PBEsol run on orthorhombic calcium trisulfide [Pmm2], at 1 GPa finished: relative volume change = -2.042 %
PBEsol run on trigonal HfN₂Zr [P3m1], at 3 GPa finished: relative volume change = -1.059 %
r2SCAN run on Cs2NaLaCl6 [P4/mmm], at 6 GPa finished: relative volume change = -16.54 %
PBEsol run on tetragonal vanadium pentoxide [I4/mmm], at 4 GPa finished: relative volume change = -2.756 %
PBEsol run on tetragonal C₂HfO₈Zr [I4̄m2], at 1.5 GPa finished: relative volume change = -0.674 %
PBEsol run on rhombohedral AlGaP₂ [R3m], at 1.5 GPa finished: relative volume change = -1.671 %
r2SCAN run on sigma-phase AlTa₂, at 10 GPa finished: relative volume change = -4.801 %
PBEsol run on tetragonal BrCl₄Li₅ [I4/mmm], at 16 GPa finished: relative volume change = -23.53 %
r2SCAN run on tetragonal CN₃Nb₂Ta₂ [I4/mmm], at 5 GPa finished: relative volume change = -1.462 %
PBE run on rhombohedral CIn₂Te [R3̄m], at 0.5 GPa finished: relative volume change = -0.705 %
PBE+D3(BJ) run on tetragonal CdMgO₃Sn [P4mm], at 2 GPa finished: relative volume change = -3.282 %
PBE run on Ti3SnS8 [P-4m2], at 20 GPa finished: relative volume change = -16.21 %
r2SCAN run on Ti6GaSb [P-6m2], at 10 GPa finished: relative volume change = -6.550 %
PBEsol run on rhombohedral Hf₄N₅Zr [R3̄m], at 10 GPa finished: relative volume change = -3.205 %
PBEsol run on tetragonal PbS₆SrTi₂ [P4/mmm], at 2 GPa finished: relative volume change = -2.222 %
PBE+D3(BJ) run on rhombohedral GaInSe₂Te [R3m], at 3 GPa finished: relative volume change = -5.448 %
r2SCAN run on trigonal Mo₂N₆WZr₃ [P3m1], at 10 GPa finished: relative volume change = -3.192 %
PBE run on ScGa3Al2N6 [P3m1], at 2 GPa finished: relative volume change = -1.141 %
PBE run on GeSi5 [P3m1], at 4 GPa finished: relative volume change = -4.225 %
PBEsol run on tetragonal K₂NbO₆Sb [P4/mmm], at 10 GPa finished: relative volume change = -4.881 %
PBE+D3(BJ) run on trigonal HfSSe [P3̄m1], at 2 GPa finished: relative volume change = -4.670 %
PBE run on tetragonal InPS₄ [I4̄], at 4 GPa finished: relative volume change = -14.32 %
PBE run on rhombohedral PbS₄Sn₃ [R3̄m], at 3 GPa finished: relative volume change = -4.926 %
r2SCAN run on rhombohedral HfO₁₀Zr₄ [R3̄m], at 15 GPa finished: relative volume change = -5.053 %
PBE run on trigonal CoNiRuSi₆ [P3m1], at 20 GPa finished: relative volume change = -9.390 %
r2SCAN run on rhombohedral Hf₃N₄Ti₃ [R32], at 16 GPa finished: relative volume change = -5.943 %
PBEsol run on rhombohedral C₂Ge₂Si₃Zr [R3m], at 5 GPa finished: relative volume change = -3.716 %
PBEsol run on AlB2-type titanium diboride, at 4 GPa finished: relative volume change = -1.467 %
PBE run on hexagonal Ge₃N₈Si₃ [P6̄], at 15 GPa finished: relative volume change = -6.559 %
PBEsol run on trigonal C₂MoSi [P3m1], at 16 GPa finished: relative volume change = -6.058 %
PBE run on trigonal AlBN₂ [P3m1], at 20 GPa finished: relative volume change = -6.888 %
PBEsol run on ilmenite-type MnO₃Sn [R3̄], at 2.5 GPa finished: relative volume change = -1.582 %